Computed values

Rb4PtPdC4 (P-3m1), +1.5% biaxial strain in the (0001) plane by PBEsol => strain normal to the (0001) plane -0.094 %
Li16Nb2N8O (R-3), -0.8% biaxial strain in the (0001) plane by PBE => strain normal to the (0001) plane 0.686 %
As1 Mn2 O6 Sb1 (R3m), (0001) biaxial strain, ε = -3% by PBE => strain normal to the (0001) plane 2.365 %
As1 Cl1 Ti1 (P3m1), (0001) biaxial strain, ε = +0.5% by PBE+D3(BJ) => strain normal to the (0001) plane -0.213 %
Co2 Pd1 (P-3m1), (0001) biaxial strain, ε = -3% by PBEsol => strain normal to the (0001) plane 2.043 %
alpha-gallium nitride, (0001) biaxial strain, ε = +0.5% by PBEsol => strain normal to the (0001) plane -0.238 %
Ge1 Mg2 O6 Si1 (R3), (0001) biaxial strain, ε = +1% by PBEsol => strain normal to the (0001) plane -0.530 %
Cd1 Ge1 Mg1 O6 Si1 (R3), (0001) biaxial strain, ε = +3% by r2SCAN => strain normal to the (0001) plane -1.878 %
C1 Ge2 Si2 (R3m), (0001) biaxial strain, ε = -3% by PBEsol => strain normal to the (0001) plane 1.943 %
Ga2 In2 S1 Se3 (P3m1), (0001) biaxial strain, ε = -2% by r2SCAN+D3(BJ) => strain normal to the (0001) plane 1.345 %
Janus SnSSe (P3m1), (0001) biaxial strain, ε = +1.2% by PBE+D3(BJ) => strain normal to the (0001) plane -1.283 %
HfSiC2 (P3m1), -3% biaxial strain in the (0001) plane by PBE => strain normal to the (0001) plane 1.480 %